Simulation summary

DFT-r2SCAN run on Ru4Cu3O12 (Im-3), P substituting for O, 1 in 24 finished: change in volume per atom = 2.654 %
DFT-r2SCAN run on L10 AuCu (P4/mmm), Ga substituting for Cu, 1 in 16 finished: change in volume per atom = 0.659 %
DFT-HSE06 run on monoclinic CaAl2O4 (P2_1/m, #11), Ge substitutional on O (Ge_O) (site 2 of 4), 1 in 32 finished: change in volume per atom = 5.211 %
DFT-r2SCAN run on B2 CoGa (Pm-3m), Ge substituting for Co, 1 in 16 (remark: doubtful: the cells may be in different spin or electronic states, so their differences needn't come from the stated change) finished: change in volume per atom = 4.263 %
DFT-r2SCAN run on Ti3InN (Pm-3m), Zr substituting for Ti, 8.33% Zr finished: change in volume per atom = 2.509 %
DFT-r2SCAN run on orthorhombic FeB (Cmcm, #63), Sb substitutional on Fe (Sb_Fe), 1 in 12 (remark: doubtful: two programs disagree under PBEsol) finished: change in volume per atom = 5.098 %
DFT-r2SCAN run on triclinic Ru2RhCo3Al6 (P1, #1), Ga substitutional on Co (Ga_Co) (site 1 of 3), 1 in 9 (remark: doubtful: the cells may be in different spin or electronic states, so their differences needn't come from the stated change) finished: change in volume per atom = 1.917 %
DFT-r2SCAN run on rhombohedral Hf2Zr2Ti3N7 (R3m, #160), Pb substitutional on Ti (Pb_Ti) (site 3 of 3), 16.7% Pb finished: change in volume per atom = 7.682 %
DFT-PBEsol run on Pd9NiSn2 (P4/mmm), Cd substituting for Pd (site 2 of 4), 2.78% Cd (remark: doubtful) finished: change in volume per atom = 0.814 %
DFT-PBEsol run on rhombohedral Cr3PdN (R-3m, #166), Ni substitutional on Pd (Ni_Pd), 1 in 7 (remark: doubtful) finished: change in volume per atom = -0.678 %
DFT-r2SCAN run on tausonite (SrTiO3), Co substitutional on Ti (Co_Ti), 1 in 8 (remark: doubtful) finished: change in volume per atom = -0.361 %
DFT-HSE06 run on triclinic Cs2AgNbS4 (P-1, #2), Pb substitutional on Ag (Pb_Ag), 1 in 4 finished: change in volume per atom = 2.691 %